| formula | system | functional | remark | reaction energy (from the separated reactants to the adsorbed products) [eV] |
|---|---|---|---|---|
| clean (110) surface of molybdenum | reaction iPrOH → OiPr* + H* (by O-H scission; iPrOH = isopropanol), supercell area of 1.12 nm² | rev-vdW-DF2//r²SCAN+rVV10 | not checked against measurements | -2.57 |